Computed values

Calculations on Fe7Co4Ga (001) (P-1, triclinic) with DFT (r2SCAN) yield a γ_surf of 2.29 J/m². With DFT-PBEsol, we obtain for the (21-31) surface of Sc2B3C (P6/mmm) a γ_surf of 2.84 J/m². With DFT (r2SCAN), we obtain for Tc2P (210) (Pnma, orthorhombic) a γ_surf of 2.23 J/m². Calculations on the (001) surface of YHfAu5 (P4/nmm) with DFT (r2SCAN) yield a γ_surf of 1.01 J/m².